First-principles data

formula	system	method	remark	nuclear quadrupole coupling constant C_Q of ¹⁷O [MHz]	η (EFG)
InGaZnO₄ in a low-density amorphous state at 5.53 g/cm³	O atom (bonded to 1 In, 1 Ga and 1 Zn; 3.07 Å from the defect) at interstitial H (charge +1; as a hydroxyl; nearest metals Ga at 2.3 Å, Zn at 2.3 Å, Zn at 2.7 Å, Ga at 2.8 Å and In at 3.0 Å)	r2SCAN	such values missed their lab check; a learned potential made the glass	5.61	0.75